DFT results

With BLYP, we obtain for Ca2MnSe3 (Cmcm) (collinear AFM, moments changing sign from one (001) plane to the next) a magnetic moment per atom of 0.00 μ_B/atom.